Computed values

Eliashberg theory (on r2SCAN's linear response, with PBEsol's spin-orbit correction) gives Ag1 Ru1 Sn4 (I422) (spin-orbit: if heavy) a ξ_clean (r²SCAN, incl. spin-orbit coupling correction, if any) of 1045 nm and a λep⟨(ħω)²⟩ of 72.2 meV².
Eliashberg theory (on r2SCAN's linear response, with PBEsol's spin-orbit correction) predicts that B1 Hf1 (Cmcm) (spin-orbit: if heavy) has a ξ_clean (r²SCAN, incl. spin-orbit coupling correction, if any) of 3650 nm and a λ⟨ω²⟩ (r2SCAN, with any SOC correction) of 505 meV².
Eliashberg theory (on r2SCAN's linear response, with PBEsol's spin-orbit correction) gives Be2 Ta3 (P4/mbm) a ξ_clean (r²SCAN, incl. spin-orbit coupling correction, if any) of 136 nm, a λ⟨ω²⟩ (r2SCAN, with any SOC correction) of 387 meV² and a logarithmic moment ω_log of the Eliashberg spectral function at the r2SCAN level, after any spin-orbit correction of 15.7 meV.
Eliashberg theory (on r2SCAN's linear response, with PBEsol's spin-orbit correction) gives Au3 In4 K1 (C2/m) (spin-orbit: if heavy) a ξ_clean (r²SCAN, incl. spin-orbit coupling correction, if any) of 387 nm and a λ⟨ω²⟩ (r2SCAN, with any SOC correction) of 44 meV².
Eliashberg theory (on r2SCAN's linear response, with PBEsol's spin-orbit correction) predicts that C4 Ta3 Zr1 (I4/mmm) has a ξ_clean (r²SCAN, incl. spin-orbit coupling correction, if any) of 67 nm, a λ⟨ω²⟩ (r2SCAN, with any SOC correction) of 1282 meV² and a logarithmic moment ω_log of the Eliashberg spectral function at the r2SCAN level, after any spin-orbit correction of 22.3 meV.
Eliashberg theory (on r2SCAN's linear response, with PBEsol's spin-orbit correction) predicts that Pb (Fm-3m) (spin-orbit: if heavy) has a ξ_clean (r²SCAN, incl. spin-orbit coupling correction, if any) of 44 nm, a r2SCAN pairing gap variation over the Fermi surface, with spin-orbit correction if any of 20 % and a λ⟨ω²⟩ (r2SCAN, with any SOC correction) of 52 meV².
Eliashberg theory (on r2SCAN's linear response, with PBEsol's spin-orbit correction) predicts that Hf1 Rh2 Sc1 (Fm-3m) has a ξ_clean (r²SCAN, incl. spin-orbit coupling correction, if any) of 352 nm, a λ⟨ω²⟩ (r2SCAN, with any SOC correction) of 123 meV² and a logarithmic average phonon frequency ω_log of 11.1 meV.
Eliashberg theory (on r2SCAN's linear response, with PBEsol's spin-orbit correction) predicts that Bi1 Sn1 (I-4m2) has a ξ_clean (r²SCAN, incl. spin-orbit coupling correction, if any) of 84 nm, a λ⟨ω²⟩ (r2SCAN, with any SOC correction) of 66 meV² and a logarithmic moment ω_log of the Eliashberg spectral function at the r2SCAN level, after any spin-orbit correction of 5.3 meV.
Eliashberg theory (on r2SCAN's linear response, with PBEsol's spin-orbit correction) predicts that Al4 Au3 Ge1 La2 (P4mm) (spin-orbit: if heavy) has a ξ_clean (r²SCAN, incl. spin-orbit coupling correction, if any) of 675 nm and a λ⟨ω²⟩ (r2SCAN, with any SOC correction) of 170 meV².
Eliashberg theory (on r2SCAN's linear response, with PBEsol's spin-orbit correction) gives 1T-PdTe2 a ξ_clean (r²SCAN, incl. spin-orbit coupling correction, if any) of 528 nm, a λ⟨ω²⟩ (r2SCAN, with any SOC correction) of 77 meV² and a logarithmic moment ω_log of the Eliashberg spectral function at the r2SCAN level, after any spin-orbit correction of 9.8 meV.